At the r2SCAN+rVV10 level, a surface Ir atom (bonded to H and 9 Ir, and to Si of the adsorbate; 0.1 Å above the adsorbate-free surface's top heavy atom; one of 2 alike) beside reacted SiH2Cl2 (split into Cl2Si (on Ir) and 2 × H (on Ir)) on uncovered (111) face of iridium (coverage 0.98 per nm²) (remark: other products may be lower) shows an Ir–H bond length of 1.69 Å, a shortest Ir-Ir bond distance of 2.70 Å, an upper end of the Ir–Ir bond-length range of 2.81 Å and a d(Ir–Si_ads) of 2.29 Å.